Calculated properties

Calculations on Ag6Co2Ti5Zr3 [I4mm] with EAM (force field) (remark: doubtful: it relaxed to a cell whose proportions differ from the given one's by over 8%) yield a compression modulus of 114 GPa.
Calculations on KFrCl2 [R-3m] with PBEsol+SOC yield a compression modulus of 16 GPa.
Calculations on KCs5S6 [Amm2] with PET-OMAD-S (machine-learned potential) yield a compression modulus of 16 GPa.
With PET-OMat-S (machine-learned potential), we obtain for BiNb2Zr2Sb [Cmcm] a compression modulus of 114 GPa.